r2SCAN+rVV10 run on bare Mo(110) slab, MoF6 adsorbed on a full inhibitor layer of butanethiol (bound by BuSH → C4H9S* + ½ H2; 5.9 per nm²), slab cell with a surface area of 1.54 nm² (remark: the adsorbed precursor is ionized, so this holds only at about one per cell) finished: minimum F(molecule)–H(inhibitor) distance = 2.29 angstrom, precursor Mo height relative to the top of the undisturbed layer (highest heavy atom) = 2.9 angstrom, net molecular charge in the adsorbed state (Bader partitioning) = -0.71 e
r2SCAN+rVV10 run on bare Ru(0001) slab, bis(hexafluoroacetylacetonato)copper adsorbed on a full inhibitor layer of (dimethylamino)trimethylsilane (bound by SiMe3(NMe2) → SiC5H14N* + ½ H2; 1.9 per nm²), slab cell with a surface area of 1.57 nm² (remark: the adsorbed precursor is ionized, so this holds only at about one per cell) finished: minimum F(molecule)–H(inhibitor) distance = 2.40 angstrom, precursor Cu height relative to the top of the undisturbed layer (highest heavy atom) = 2.1 angstrom, net molecular charge in the adsorbed state (Bader partitioning) = -0.52 e
r2SCAN+rVV10 run on bare W(110) slab, WF6 adsorbed on a full inhibitor layer of butanethiol (bound by BuSH → C4H9S* + ½ H2; 6.1 per nm²), slab cell with a surface area of 1.48 nm² (remark: the adsorbed precursor is ionized, so this holds only at about one per cell) finished: minimum F(molecule)–H(inhibitor) distance = 2.41 angstrom, precursor W height relative to the top of the undisturbed layer (highest heavy atom) = 3.0 angstrom, net molecular charge in the adsorbed state (Bader partitioning) = -0.51 e